Simulation summary

At the LAK on r2SCAN geometries level, an O atom (bonded to 2 In, 1 Ga and 1 Zn; 3.16 Å from the defect) (the higher in coupling of 2 such) at an O vacancy holding one H (charge -1; as H on metal; the missing O was bonded to 1 Ga and 3 Zn; nearest metals Zn at 1.8 Å, Zn at 1.9 Å, Zn at 2.0 Å, Ga at 3.0 Å and In at 3.3 Å) in a-InGaZnO4 (remark: such values missed their lab check; a learned potential made the glass; it may ionize in a larger cell; metals trap two of the electrons, and in HSE06 such forms are almost never as stable as charge +1) shows a C_Q(¹⁷O) of 2.52 MHz.
According to HSE06 on r2SCAN geometries, an O atom (bonded to 1 In and 2 Zn; to 1 In and 3 Zn without the defect; 3.13 Å from the defect) at interstitial H (charge -1; as H on metal; nearest metals Zn at 1.7 Å, In at 2.0 Å, In at 3.0 Å, Zn at 3.1 Å and In at 3.5 Å) in In-Ga-Zn oxide (amorphous, 5:1:3 metal atomic ratio) (remark: such values missed their lab check; a learned potential made the glass; usually not the lowest form at this charge) has a C_Q(¹⁷O) of 2.90 MHz.